Computed values

compound & case & method & remark & result \\
\hline
amorphous In-Ga-Zn-O (In:Ga:Zn = 1:3:6) & O atom (bonded to 2 Ga and 1 Zn; 1.85 Å from the defect) at an O vacancy (charge +2; the missing O was bonded to 2 Ga and 1 Zn; nearest metals Ga at 1.6 Å, Ga at 2.0 Å, Zn at 2.4 Å, Ga at 3.3 Å and Zn at 3.3 Å) & HSE06 on r2SCAN geometries & such values missed their lab check; a learned potential made the glass; includes a lasting rearrangement of the glass & C_Q(¹⁷O) -4.82 MHz \\
amorphous In$_2$O$_3$ (a-In$_2$O$_3$) & O atom (bonded to 4 In; 2.71 Å from the defect) at interstitial H (charge -1; as H on metal; nearest metals In at 1.9 Å, In at 2.0 Å, In at 2.8 Å, In at 3.3 Å and In at 3.6 Å) & LAK on r2SCAN geometries & such values missed their lab check; a learned potential made the glass; usually not the lowest form at this charge; the sign means little, as η is near 1 & C_Q(¹⁷O) 2.55 MHz \\
amorphous GaZnO_x (Ga/Zn = 2/1) & O atom (of a hydroxyl; neighbours Ga at 1.84 Å (which has 4 O), Ga at 1.92 Å (5 O); H at 0.993 Å; 0.99 Å from the defect) at interstitial H (charge +1; as a hydroxyl; nearest metals Ga at 2.3 Å, Ga at 2.4 Å, Ga at 2.6 Å, Ga at 3.3 Å and Ga at 3.3 Å) & HSE06 on r2SCAN geometries & such values missed their lab check; a learned potential made the glass & C_Q(¹⁷O) 7.90 MHz; EFG asymmetry parameter η 0.40 \\
amorphous In-Ga-Zn-O (In:Ga:Zn = 2:3:1) & O atom (bonded to 1 Ga and 3 Zn; 3.09 Å from the defect) at an O vacancy (charge 0; the missing O was bonded to 1 In and 2 Ga; nearest metals In at 1.3 Å, Ga at 1.8 Å, Ga at 2.4 Å, In at 3.3 Å and Zn at 3.5 Å) & r2SCAN & such values missed their lab check; a learned potential made the glass & C_Q(¹⁷O) 3.24 MHz; EFG asymmetry parameter η 0.42 \\